Computed values

polar orthorhombic (Pca21) ZrO2 with N on 3.12% of the anion sites and compensating vacancies on 1.56% of the O sites, (111) film at -2% biaxial strain, Zr32O61N2 cell; r2SCAN+rVV10; effective coordination number of Zr 6.7; average bond length l_av of Zr 2.133 Å; effective coordination number of O 3.4; average bond length l_av of O 2.133 Å; effective coordination number of N 3.9; average bond length l_av of N 2.121 Å
Mo native oxide, modeled as a-MoO3 with 4.1 OH/nm², bis(dimethylamino)dimethylsilane adsorbed, cell footprint 1.46 nm²; transition-state theory on HSE06-D3(BJ)//r2SCAN+rVV10 (remark: not checked against measurements; an electron probably moves on adsorption; one patch of a glass that a learned potential made; the adsorbed molecule is an ion); Arrhenius activation energy for molecular desorption (250 °C) 0.78 eV; lg(k_des/s⁻¹), molecular desorption, T = 150 °C 8.5; lg(k_des/s⁻¹), molecular desorption, T = 250 °C 10.3; lg(k_des/s⁻¹), molecular desorption, T = 350 °C 11.5; lg(k_des/s⁻¹), molecular desorption, T = 450 °C 12.4